Calculated properties

baddeleyite-type HfO2, Zr-for-Hf substitution (Zr(Hf)), charge -1, spin 1/2, about C1 symmetry, nucleus: Hf with 7 O at 2.05 to 2.25 Å, 3.57 Å from the atom with the most spin by HSE06 (remark: hardly checked against measurements for such a metal; the orbital term is left out, and may be large; the isotropic part lacks core polarization) → hafnium-177 hyperfine interaction tensor eigenvalue closest to zero 7.00 MHz, intermediate-magnitude principal value of the ¹⁷⁷Hf hyperfine tensor 7.42 MHz, largest-magnitude principal value of the ¹⁷⁷Hf hyperfine tensor 8.07 MHz